Computed values

Within r2SCAN meta-GGA, an O vacancy near the interface of SiO2 on Si0.75Ge0.25(001) at the in-plane lattice constant of Si (2.1 Å into the amorphous SiO2 from interface 2, at a site bonded to 2 Si) (remark: one site in one model; one charge is only metastable; the same calculation in HSE06 missed its lab check) is found to have a (+2/+1) charge transition level above the VBM of Si0.75Ge0.25 of -0.97 eV, a (+2/0) charge transition level above the VBM of Si0.75Ge0.25 of -1.74 eV and a (+1/0) charge transition level above the VBM of Si0.75Ge0.25 of -2.50 eV.

Within HISS, interstitial H near the interface of pseudomorphic Si0.75Ge0.25 on Si(001) (4.1 Å into the Si0.75Ge0.25 from interface 1, bonded to 1 Ge + 1 Si at charge +1, bonded to 1 Si at charge -1) (remark: one site in one model; a metastable level in HSE06; the same calculation in HSE06 missed its lab check) is found to have a (+1/0) charge transition level above the VBM of Si0.75Ge0.25 of 0.90 eV and a (0/-1) charge transition level above the VBM of Si0.75Ge0.25 of 0.52 eV.

Within HISS, an O vacancy with added 2 F near the interface of HfO2/SiO2 on Si0.75Ge0.25(001) strained to Si (0.1 Å into the amorphous SiO2 from interface 1, the upper (001) face of Si0.75Ge0.25 against SiO2) (remark: one site in one model; a metastable level in HSE06; the same calculation in HSE06 missed its lab check) is found to have a (+2/+1) charge transition level above the VBM of Si0.75Ge0.25 of 0.22 eV.